At the DFT (PBE) level, NiAs-type molybdenum mononitride (at a pressure of 10 GPa) (remark: without LO-TO splitting) shows a maximum zone-center phonon frequency (no LO-TO splitting) of 639 1/cm.